Calculations on I6LiMn2 in P-31m with r2SCAN+rVV10 yield a Wulff shape elongation of 1, a flatness of the equilibrium crystal shape of 1.73, a largest {hkl} Wulff area fraction of 35 %, a weighted surface energy of the Wulff shape of 0.17 J/m^2, an energy of formation of a 5 nm nanocrystal of -0.781 eV/atom and a degree of sphericity of the equilibrium crystal habit of 0.88. With RPBE, we obtain for stannite Cu2MgSe4Sn(001) surface (remark: relaxed again to a volume 9% larger than its try's) an E_ads(H) from RPBE of 0.93 eV.